We ran r²SCAN on the Σ75 (7-51)[11-2] symmetric tilt grain boundary in fcc Rh (remark: not checked against measurements) and found that its work of separation is 4.09 J/m².
We ran ωB97M-V//ωB97X-D3(BJ) on gaseous Nb(NtBu)(OH)2⁺ (cation of: (tert-butylimido)dihydroxoniobium) and found that its ground-state spin multiplicity is 1.
When In substituting for one Si atom at a depth of 1.5 Å in Si-terminated CoSi2(111) is calculated with r2SCAN+rVV10 on rescaled rev-vdW-DF2 geometries (remark: the same calculation in rev-vdW-DF2 missed its lab check on pure metals; the thin clean slab is slightly more stable with its upper planes slid; metastable, as the impurity lies lower away from the site), the substitution energy (In taken from gaseous InH3 minus 3/2 H2, Si returned to solid Si) is 0.27 eV and the segregation energy (from the like site 6.1 Å deep, negative if this site is favored) is 0.18 eV.
We ran RPBE ΔSCF on r2SCAN+rVV10 geometries on an As atom (bonded to 3 C) of gaseous triethylarsine (AsEt3) (isolated gas-phase molecule) (remark: its lab check passed, but lacked some of these elements; its calibration, in a metal, may not carry over) and found that its core-level As 3d5/2 binding energy (from the vacuum level, calibrated to one measured line) is 47.20 eV.
When an O atom (in C5MoO5; bonded to C; one of 5 alike) of the adsorbed product of the step Mo(CO)6 → Mo(CO)5* + CO* on uncovered (111) face of copper (surface concentration Γ = 1.14 nm⁻²) is calculated with PBEsol ΔSCF on r2SCAN+rVV10 geometries (remark: its lab check passed, but had no case like this; the product may have lower forms), the core-level O 1s binding energy (from the Fermi level, calibrated to one measured line) is 532.37 eV.
We ran r²SCAN on an In atom (with a share of the trapped electrons; neighbours O at 2.12, 2.12, 2.16 and 2.50 Å; nearest metal Zn at 2.69 Å; 1.7 Å from the defect) at an O vacancy holding one H (charge -1; as H on metal; the missing O was bonded to 2 In and 2 Zn; nearest metals In at 1.7 Å, Zn at 1.8 Å, In at 2.1 Å, Zn at 2.3 Å and Ga at 3.4 Å) in InGaZnO4 (amorphous, low density, 5.24 g/cm³) (remark: such values missed their lab check, which had only other elements; a learned potential made the glass; it may ionize in a larger cell; metals trap two of the electrons, and in HSE06 such forms are almost never as stable as charge +1) and found that its quadrupole coupling C_Q of ¹¹⁵In is -312 MHz and its field-gradient asymmetry η is 0.54.
We ran transition-state theory on rev-vdW-DF2//r2SCAN+rVV10 on RuO4 adsorbed on a full inhibitor layer of HCOOH (bound by HCOOH → CHO2* + ½ H2; 7.6 per nm²) on clean (0001) facet of Ru (1.57 nm² supercell) (remark: not checked against measurements; with estimated vibrations) and found that its Arrhenius activation energy of molecular desorption (250 °C) is 1.04 eV, its log10 of the rate constant of molecular desorption in s⁻¹ (150 °C) is 4.8, its log10 of the rate constant of molecular desorption in s⁻¹ (250 °C) is 7.2 and its log10 of the rate constant of molecular desorption in s⁻¹ (350 °C) is 8.8.
We ran transition-state theory on HSE06-D3(BJ)//r2SCAN+rVV10 on tricarbonyl(trimethylenemethane)ruthenium adsorbed on a full inhibitor layer of CF3COOH (bound by CF3COOH + OH* → C2O2F3* + H2O; 3.4 per nm²), less one molecule per cell, on amorphous SiO2 with 4.1 OH/nm² (1.45 nm² supercell) (remark: not checked against measurements; one patch of a glass that a learned potential made; the slab has a lower form; with estimated vibrations) and found that its Arrhenius activation energy of molecular desorption (250 °C) is 0.48 eV, its log10 of the rate constant of molecular desorption in s⁻¹ (150 °C) is 11.8 and its log10 of the rate constant of molecular desorption in s⁻¹ (250 °C) is 12.9.
When an O atom (bonded to 4 Zn; 2.87 Å from the defect) at an O vacancy (charge 0; the missing O was bonded to 4 Zn; nearest metals Zn at 1.5 Å, Zn at 1.7 Å, Zn at 2.0 Å, Zn at 2.1 Å and Zn at 2.8 Å) in non-crystalline Ga-Zn oxide of metal composition Ga:Zn = 1:5 is calculated with HSE06 on r2SCAN geometries (remark: such values missed their lab check; a learned potential made the glass), the quadrupole coupling C_Q of ¹⁷O is 1.78 MHz.
We ran r²SCAN on N_Si at the (111) extrinsic stacking fault in SiC (F-43m, #216) (charge state +1) and found that its Bader charge of N (on the site nearest the fault plane) is -0.61 e, its distance from N to its nearest atom (on the site nearest the fault plane) is 1.68 Å, its Bader charge of N (far from the fault) is -0.61 e and its distance from N to its nearest atom (far from the fault) is 1.68 Å.
When single nickel adatom on suspended monolayer MoS2 (1H polytype) without defects is calculated with RPBE on r2SCAN+rVV10 geometries (remark: the same calculation in r2SCAN+rVV10 missed its lab check), the binding energy (at its deepest site, against the free atom, positive if bound) is 2.65 eV and the energy relative to the free atom (at the transition state for passing through) is 1.20 eV.
When the reaction Mo(CO)6 → Mo(CO)5* + CO at a full inhibitor layer of hexafluoroacetylacetone (enol) (bound by Hhfac + NH2* → C5HO2F6* + NH3; 1.7 per nm²) on amorphous Si3N4 with 4.3 NH2 and 4.3 NH per nm² (1.16 nm² cell, gas at 10 Pa) is calculated with transition-state theory on rev-vdW-DF2//r2SCAN+rVV10 (remark: not checked against measurements; its edge-sharing tetrahedra may be unusually reactive; one patch of a glass that a learned potential made; the slab has a lower form; with estimated vibrations), the log10 of the rate constant of the reaction from the adsorbed state in s⁻¹ (250 °C) is -8.9.